First-principles data

ZrPt₂S₂Se₄ (Cm) | optB88-vdW | hole mass (harmonic mean over directions): 1.294 m_e
Ni2AgSn, (100) film, about 9 Å thick ({0001} on the underlying hexagonal axes), with Ge for the outermost Sn | r2SCAN meta-GGA | work function: 4.6 eV
Ra₂AuO₃, (001) slab, ca. 13 Å thick, in the ordered crystal's own setting, outermost Ra sites occupied by Ca | DFT (PBEsol) | work function: 3.0 eV
Ta5Mo (P4/mmm), (110) surface, 6.9 Å film | DFT (PBEsol) | density of states within about 0.2 eV of the Fermi level: 1.159 states/eV per atom
VCl₂I (Amm2), vanadium-site lead (Pb_V), 1 of 8 replaced | r2SCAN+D3(BJ) (remark: doubtful: the average over energy may be far from the value at the Fermi level itself, and can even change the other way) | density of states within about 0.4 eV of the Fermi level: 0.376 states/eV per atom
orthorhombic zinc germanium nitride, (0 1 0) face, 12.8 Å thick film | LAK | ionization potential: 6.2 eV
Sr₂Pt₃PdAl₄ (P4̄m2), neutral platinum on the aluminum site (Pt_Al) (site 1 of 3), relative to the pure elements, supercell of 30 atoms | HSE06 hybrid DFT (remark: doubtful: it includes the strain energy of another functional's geometry) | formation energy: 0.7 eV
YZrGe (P4/nmm), (1 0 0) face, 8.3 Å thick film | HSE12s | work function: 3.4 eV